First-principles data

Task: estimate the r2SCAN result for F on P's site in zinc-blende BP (space group F-43m) (charge -1, 1 unpaired electron, F relaxed off the site).
Answer: off-centre shift of fluorine relative to the lattice site 0.64 Å